Task: estimate the DD-PBE0 on HSE06 geometries result for Ti on Hf's site next to interstitial O in HfO2 (space group Pca21) (charge +1, spin 1/2, about C1 symmetry, nucleus: O with 1 O at 1.31 Å, 1 Ti at 2.05 Å and 1 Hf at 2.25 Å, part of the defect, 1.31 Å from the atom with the most spin) (remark: this charge is never the stable one; the electron may be partly the host's own).
Answer: ¹⁷O A_iso -31.2 MHz, axial component of the ¹⁷O hyperfine tensor, (A∥ − A_iso)/2 -68.3 MHz, nuclear quadrupole coupling constant of ¹⁷O -13.5 MHz and Voronoi atomic spin population ρ 0.379 electrons

Task: estimate the HSE06 result for a C atom occupying a Si lattice site complexed with an interstitial Na atom in alpha-quartz silicon(IV) oxide (space group P3221, trigonal) (charge 0, spin 1/2, about C1 symmetry, nucleus: O with 1 C at 1.32 Å and 1 Si at 1.61 Å, 1.32 Å from the atom with the most spin).
Answer: ¹⁷O A_iso -84.1 MHz, axial component of the ¹⁷O hyperfine tensor, (A∥ − A_iso)/2 -14.9 MHz, nuclear quadrupole coupling constant of ¹⁷O -10.3 MHz, η_Q 0.16, Voronoi atomic spin population ρ 0.090 electrons and s contribution to the site's PAW-sphere spin magnetisation 0.009 electrons